DFT results

PBEsol on r²SCAN+rVV10 geometries predicts that a shorted capacitor of polar (Pca21) Hf0.5Zr0.5O2 (001) between O-ended RuO2(100) electrodes (8 cation planes thick, ordered alloy, rutile RuO2 strained to fit the film, abrupt single-domain model, polarization counted from cubic fluorite, with 1/2 O removed and 1/2 N added for each outermost cation at its top interface, polarized away from the top interface) (remark: not checked against measurements; an electrode reconstructed; sensitive to spin; sensitive to spin in the reference capacitor; the reference film became distorted at an interface) has a top-interface n-type SBH change from its stoichiometric value of -0.72 eV.